First-principles data

formula	space group	case	functional	remark	result
aqueous cleavage of the Si-O bond of Si(CH3)2-O in the ring Si(CH3)2O(SiH2O)2 (a cluster model of a low-k organosilicate) by water	-	3 further explicit waters, in pure water, direct path with no adduct	r²SCAN-D4/SMD//B3LYP-D4	this method missed its lab check	Gibbs free energy barrier at 25 °C (largest rise from the reactants or any preceding minimum) 120.6 kJ/mol; log₁₀(k$_{TST}$/s⁻¹) per bond (pure H₂O, 25 °C) -8.3
alpha-Al$_{2}$O$_{3}$	-	phosphorus at the oxygen position, net spin 1 μB at charge +4 and 0 μB at charge +3	r²SCAN	it has rearranged away from the named sites; an unsure charge correction; such values missed their lab check	PL FWHM (0 K, electron capture, initial charge +4) 0.70 eV
the gas-phase dissociative ionization e⁻ + Hdmap → (CH3)2NCH2C(CH3)OH⁺ (rearranged) + H + 2 e⁻	-	parent molecule: 1-dimethylamino-2-propanol	CCSD(T)//ωB97X-D3(BJ)	-	reaction threshold energy from thermochemistry at 0 K 8.77 eV
the gas-phase reaction Si(CF3)(NMe2)3 → Si(NMe2)3 + CF3	-	-	ωB97M(2)//PBE0-D3(BJ)	-	bond dissociation enthalpy, ΔH_298 396.0 kJ/mol
β-Ga2O3 (C2/m) with Al on 8.33% of the Ga sites (3.2×10²¹ cm⁻³)	-	periodic array of neutral dopants, site beside 6 O, at the undoped r2SCAN lattice, site symmetry m, no spin-orbit coupling	HSE06 on r²SCAN geometries	not checked against measurements; another form is close in energy, and other methods may prefer it	Ω$_{cell}$ × rms electron–dopant matrix element M$_{kk}$′ for k and k′ 0.87 Å⁻¹ apart at 1.74 eV from the band edge 22 eV Å³
regular Si atom (as a self-trapping site) near the interface of monoclinic HfO2(001) on amorphous SiO2	-	0.6 Å into the amorphous SiO2 from interface 1, at a site bonded to 4 O	HSE	one site in one model; a metastable level; the carrier is trapped on other atoms nearby; this method missed its lab check; includes rebonding	E$_{opt}$(+2→+1) above the valence-band top of monoclinic HfO$_{2}$ 5.56 eV; lattice relaxation energy following the vertical +2 → +1 transition 4.24 eV; ΔQ = (Σ m$_{i}$ ΔR_i²)^½ between charge states +2 and +1 4.4 amu^½ Å
a-SiO$_{2}$ (4.1 OH/nm²)	-	reaction O-H* + CCTBA → O-Co2(CO)6(C6H10·H)* (CCTBA = dicobalt hexacarbonyl tert-butylacetylene), 1.45 nm² cell	rev-vdW-DF2//r²SCAN+rVV10	not checked against measurements; one patch of a glass that a learned potential made; the reference surface relaxed to a lower form; the slab has a lower form	final-state energy with products adsorbed, relative to reactants at infinite separation -0.23 eV
cubic TiSrO$_{3}$	Pm$\bar{3}$m, cubic	copper at the strontium position	DD-RSH-CAM	this method missed its lab check	maximum stable charge state, q$_{max}$ 1 e; lower limit of the stable charge states -1 e
NH-precovered Mo(110) (7.1 NH per nm²) with adsorbed MoO$_{2}$Br$_{2}$	-	1.12 nm² cell	rev-vdW-DF2	the layer rearranges into a higher form than its reference, and a lower one may exist; the layer has a lower arrangement that the search missed; the search may have missed a lower arrangement of the layer	nearest-neighbor distance from adsorbate Mo to surface Mo 2.40 Å; nearest surface Mo distance from adsorbate Br 2.77 Å; nearest surface Mo distance from adsorbate O 2.08 Å; longest molybdenum-bromine bond length in the adsorbate 2.65 Å; longest molybdenum-oxygen bond length in the adsorbate 2.15 Å
amorphous InGaZnO4 of low density (5.53 g/cm³)	-	O atom (bonded to 1 In and 2 Ga at 1.84 to 2.15 Å), defect-free, quenched sample 4	LAK on r²SCAN geometries	such values missed their lab check; a learned potential made the glass	¹⁷O quadrupole coupling C_Q (eQV_zz/h) 4.86 MHz
Si(100)-(2×1) with two H per dimer, one on each dimer atom	-	reaction Si-H* + MoO2Br2 → Si-(MoO2Br2·H)*, 1.18 nm² cell, gas at 10 Pa	transition-state theory on HSE06-D3(BJ)//r²SCAN+rVV10	r2SCAN+rVV10 missed its lab check on sticking probabilities; the product can fall back, so it assumes a further step that takes 1 s; with estimated vibrations	base-10 logarithm of the per-site net rate in s⁻¹ at 150 °C, assuming no competing reactions -3.8; base-10 logarithm of the per-site net rate in s⁻¹ at 250 °C, assuming no competing reactions -5.6; base-10 logarithm of the per-site net rate in s⁻¹ at 350 °C, assuming no competing reactions -6.9; base-10 logarithm of the per-site net rate in s⁻¹ at 450 °C, assuming no competing reactions -7.8
WSi2	I4/mmm	S on Si's site at the stacking fault on (110), with a shift of 1/4[1-11]	PBEsol on r²SCAN geometries	not checked against measurements	segregation energy at the site closest to the fault plane (negative = bound) 0.366 eV; ΔE$_{seg}$ (most favorable site near the fault, negative = segregation favored) 0.023 eV
orthorhombic Pca2_1 Hf$_{0.5}$Zr$_{0.5}$O$_{2}$:Al (6.25% of cation sites) with compensating vacancies on 1.56% and additional uncompensated vacancies on 1.56% of the O sites	-	stress-free, one quasi-random Hf15Zr15Al2O62 cell, uniform polarization reversal with oxygen crossing the cation planes, through Pbcm	r²SCAN+rVV10	this method missed its lab check; real films switch at far lower fields	forward-switching intrinsic E$_{c}$, from the steepest gradient of the energy–polarization path 16.2 MV/cm; theoretical intrinsic coercivity from the steepest slope of the polarization-reversal path, backward 14.3 MV/cm
gas-phase ion-pair formation e⁻ + GaMe(OSiH3) → Ga(OSiH3)⁺ + CH3⁻ + e⁻	-	-	ωB97M-V//ωB97X-D3(BJ)	not checked against measurements	reaction threshold energy from thermochemistry at 0 K 10.39 eV
Si-Si bond cleavage in Si(SiH$_{3}$)$_{2}$(OH)-SiH$_{3}$ (a cluster model of silicon) by HF in aqueous solution	-	2 further explicit waters, etchant at 1 mol/L, associative path	ωB97M-V/SMD//B3LYP-D4	this method missed its lab check	electronic energy of the pre-reaction complex with respect to the separated reactants -31.3 kJ/mol; electronic energy of TS1 (Si–F bond formation and 2 H transfers) relative to the separated reactants 14.2 kJ/mol; ΔE$_{el}$(separated reactants → intermediate adduct) 7.8 kJ/mol; electronic energy of the second transition state relative to the separated reactants (Si-Si breaks and 2 H transfers) 50.7 kJ/mol; E$_{el}$(product complex) − E$_{el}$(separated reactants) -131.7 kJ/mol
diamond (C)	-	chlorine in an interstitial position, charge -1, no free-carrier scattering, 1e20 defects/cm³	r²SCAN + T-matrix and Boltzmann transport	this method missed its lab check on dopants that give free carriers	mean phonon scattering rate at 4 THz due solely to defect-induced IFC changes 0.15 ns⁻¹; mean phonon scattering rate at 6 THz due solely to defect-induced IFC changes 0.81 ns⁻¹; mean phonon scattering rate at 8 THz due solely to defect-induced IFC changes 2.9 ns⁻¹; mean phonon scattering rate at 12 THz due solely to defect-induced IFC changes 89 ns⁻¹; mean phonon scattering rate at 16 THz due solely to defect-induced IFC changes 110 ns⁻¹; mean phonon scattering rate at 24 THz due solely to defect-induced IFC changes 160 ns⁻¹
gas-phase oxidative addition Rh(C2H4)(acac) + Si2H6 → Rh(C2H4)(SiH3)2(acac)	-	acac: acetylacetonate	transition-state theory with Eckart tunneling on ωB97M-V//ωB97X-D3(BJ)	this method missed its lab check on rates; in ωB97M-V at 300 °C it's limited by collisions, so only an upper bound; overstated, as the saddle lies below the reactants; may be far slower at low pressure	log₁₀ of the second-order rate constant (cm³ molecule⁻¹ s⁻¹) in the infinite-pressure limit at 100 °C -9.5; log₁₀ of the second-order rate constant (cm³ molecule⁻¹ s⁻¹) in the infinite-pressure limit at 200 °C -9.4; log₁₀ of the second-order rate constant (cm³ molecule⁻¹ s⁻¹) in the infinite-pressure limit at 300 °C -9.4; log₁₀ of the second-order rate constant (cm³ molecule⁻¹ s⁻¹) in the infinite-pressure limit at 400 °C -9.4
m-ZrO$_{2}$($\bar{1}$11) hydroxylated with 4.5 bridging OH nm⁻²	-	reaction [C5H7O2]* + MoO2Cl2 → Cl* + [C5H7O2]MoO2Cl* at a full inhibitor layer of acetylacetone (enol) (bound by Hacac + OH* → C5H7O2* + H2O; 3.0 per nm²), 1.33 nm² cell, gas at 10 Pa	transition-state theory on r²SCAN+rVV10	not checked against measurements; an unconfirmed saddle; the product can fall back, so it assumes a further step that takes 1 s; with estimated vibrations	base-10 logarithm of the per-site net rate in s⁻¹ at 250 °C, assuming no competing reactions -9.5; base-10 logarithm of the per-site net rate in s⁻¹ at 400 °C, assuming no competing reactions -10.6; base-10 logarithm of the per-site net rate in s⁻¹ at 550 °C, assuming no competing reactions -11.4
oxidation of the Ge–H bond in the SiGe cluster model Ge(SiH$_{3}$)$_{2}$F–H by HO$_{2}$⁻ in water	-	3 further explicit waters, etchant at 1 mol/L, multistep oxidation	r²SCAN-D4/SMD//B3LYP-D4	this method missed its lab check; ωB97M-V's barriers for Ge and SiGe are far above those from measured etch rates	Gibbs free energy barrier at 25 °C (largest rise from the reactants or any preceding minimum) 71.6 kJ/mol; log10 of the per-bond transition state theory rate in s⁻¹ at 25 °C in 1 M etchant 0.3
reaction Rh(CH2CHCHCH2)Cp(g) + 18 H2O(g) → Rh(s) + 9 CO2(g) + 47/2 H2(g)	-	-	ωB97M-V with measured sublimation enthalpies	this method missed its lab check	enthalpy change of the reaction at 298 K 5.92 eV
monoclinic HfO2	P21/c	Sn on Hf's site, in its lowest form at each charge	HSEsol	the supercell may bias an open shell's anisotropy; not checked against measurements	slope of defect formation energy vs. (001) biaxial tensile strain, charge state +1, Fermi level at VBM 4 meV/%; dE_f/dε (uniaxial stress ∥ [100], tensile ε > 0, q = +1, E$_{F}$ = E$_{VBM}$) 10 meV/%
diamond-cubic Ge	-	titanium on a lattice site, neutral, 1e20 defects/cm³	HSE06 (partly with r²SCAN force constants) + T-matrix and Boltzmann transport	the same calculation in r2SCAN missed its lab check; from a small supercell, whose images affect the defect strongly	lattice thermal conductivity κ$_{L}$ at 300 K in the mass-only approximation for defect scattering 64.0 W/m-K; LTC at 300 K with the defect modelled solely by changes in interatomic force constants 36.6 W/m-K
Al(111)/wz-Al$_{0.67}$Sc$_{0.33}$N(0001)/Al(111) heterostructure under short-circuit conditions	-	8 cation planes thick, ordered alloy with zigzag chains of the rarer cation, fcc Al strained to fit the film, abrupt single-domain model, with 1/3 N removed for each outermost cation at its top interface, polarized away from the top interface, planes counted from the interface that the polarization points away from	r²SCAN+rVV10	not checked against measurements	layer-projected DOS at the Fermi energy, cation layer 1 0.059 per eV per cation; layer-projected DOS at the Fermi energy, cation layer 2 0.0073 per eV per cation; layer-projected DOS at the Fermi energy, cation layer 3 0.0010 per eV per cation; layer-projected DOS at the Fermi energy, cation layer 4 0.00019 per eV per cation; layer-projected DOS at the Fermi energy, cation layer 5 0.00019 per eV per cation; layer-projected DOS at the Fermi energy, cation layer 6 0.00094 per eV per cation
ruthenium at a Σ = 27 (115)[1$\bar{1}$0] symmetrical tilt boundary in an fcc copper bicrystal	-	one solute atom per 1.00 nm²	r²SCAN	this method missed its lab check	segregation energy at the most stable site, relative to a substitutional site in bulk Cu (negative = favorable segregation) -0.19 eV
TiN(001)–amorphous Al$_{2}$O$_{3}$–TiN(001) junction	-	Al atom (bonded to 6 O at 1.87 to 2.19 Å; 3.9 Å into the amorphous Al2O3 from the electrode's outer plane) in a stack	PBEsol ΔSCF on r²SCAN geometries	atoms' shifts narrowly missed their lab check; one small model of the interface; the stack has a lower, rebuilt form; the oxide's binding energies are probably too high	Al 2p core-electron binding energy (CEBE) from the Fermi level, with one-line calibration to experiment 75.92 eV
fragmentation of gas-phase BH$_{3}$(NH$_{3}$)⁺ to NH$_{3}$⁺ and neutral BH$_{3}$	-	-	ωB97M-V//ωB97X-D3(BJ)	not checked against measurements	energy of dissociation at 0 K 2.12 eV
the gas-phase dissociative ionization e⁻ + TaF2(NH2) → TaF2⁺ + NH2 + 2 e⁻	-	-	ωB97M-V//ωB97X-D3(BJ)	not checked against measurements	reaction threshold energy from thermochemistry at 0 K 12.63 eV
bare AlN(0001)-2×2 surface with Al adatoms	-	reaction GeH4(g) → GeH3* + H* (dissociative adsorption; GeH3 goes to the Al rest atom and H to the Al adatom) at an adatom and the nearest rest atom (bare Al and bare Al), 1.00 nm² cell	r²SCAN+rVV10	this method missed its lab check on barriers; one fragment hasn't reached its own site	E$_{a}$ (relative to the adsorbed state) 0.23 eV; E$_{TS}$ − E(separated reactants) -0.29 eV; overall energy barrier (largest rise from any state to a later one) 0.23 eV
bixbyite In$_{2}$O$_{3}$	-	ruthenium at the indium position, charge +2, spin 3/2, on the In site with 6 O at a mean 2.18 Å, about S6 symmetry, nucleus: O with 4 In at 2.11 to 2.25 Å, 4.01 Å from the atom with the most spin, mean of 6 alike	HSE	-	a$_{iso}$(¹⁷O) -0.58 MHz; oxygen-17 anisotropic hyperfine constant b, defined by A∥ = a + 2b -0.33 MHz; ¹⁷O quadrupole coupling constant 1.74 MHz; nuclear quadrupole coupling asymmetry η 0.59; net spin within the atom's Voronoi cell 0.004 electrons; integrated p spin density inside the atomic PAW sphere 0.003 electrons
Nb	Im$\bar{3}$m, cubic	vacancy-mediated copper diffusion, on Nb's site, paired with a vacancy of Nb	PBEsol on r²SCAN geometries	the same calculation in r2SCAN missed its lab check on differences between solutes	E$_{a}$ for diffusion, equilibrium c$_{v}$ 3.62 eV; activation energy for diffusion with a frozen-in vacancy concentration 0.76 eV
polycrystalline fcc Ag interconnect line with a 1 nm nonconducting liner	-	trench twice as deep as wide, 295 K, diffuse walls, no grain boundaries	LAK + a Boltzmann-Landauer line model	not checked against measurements; some of the line model's inputs missed their lab checks	linear resistance (R per unit length) of the line in a 12 nm wide trench 360 Ω/μm
RuCl2(CO)3* + AlH3* → RuCl(CO)3* + AlH3Cl* on Ru(0001)	-	-	harmonic transition-state theory on RPBE//rev-vdW-DF2	the saddle has no imaginary mode on a rigid slab; the saddle is mainly another motion than the bond's breaking	200 °C forward rate constant per site at unit coverages, log10(k/s⁻¹) 6.2; 300 °C forward rate constant per site at unit coverages, log10(k/s⁻¹) 7.3; 400 °C forward rate constant per site at unit coverages, log10(k/s⁻¹) 8.0; log10 k$_{b}$ (s⁻¹ per site, unit coverages) at 300 °C -3.0